Computed values

Task: estimate the rev-vdW-DF2 result for Zr2Ta2Au (I4/mmm) (remark: doubtful: it includes the strain energy of another functional's geometry).
Answer: formation energy -0.24 eV per atom

Q: What does SCAN+rVV10 give for tetragonal LaCuAl₅ (No. 123)?
A: The formation energy is -0.25 eV per atom.

Task: estimate the vdW-DF2 result for tetragonal Ir₃PtGa₄ (No. 123).
Answer: density of states within about 0.2 eV of the Fermi level 0.283 states/eV per atom

Q: What does r2SCAN meta-GGA give for orthorhombic Y₂AlSi₂ (No. 71) ((001)-plane biaxial strain: -1%)?
A: The lowest optical phonon at the zone centre (negative if imaginary) is 149.1 cm⁻¹.

Q: What does rev-vdW-DF2 give for rhombohedral NaLaIn₂Cl₆ (No. 146)?
A: The volume is 30.7 Å³ per atom.

Q: What does DFT (PBEsol) give for monoclinic Y₂Co₂RhPb (No. 12)?
A: The density of states within about 0.2 eV of the Fermi level is 0.990 states/eV per atom, the spin polarisation near the Fermi level is -37.55 %, the shear modulus (Hill average) is 41.68 GPa, the Young's modulus (Hill average) is 112.2 GPa, the largest spin moment on one atom is 0.527 μB and the Poisson's ratio (Hill average) is 0.346.

Q: What does DFT (PBEsol) give for tetragonal SrBaZnN₂ (No. 107) (remark: doubtful: two programs disagree under PBEsol)?
A: The mean electron effective mass is 0.95 electron masses.

Task: estimate the rSCAN result for A15 V₃Ga.
Answer: volume 13.4 Å³ per atom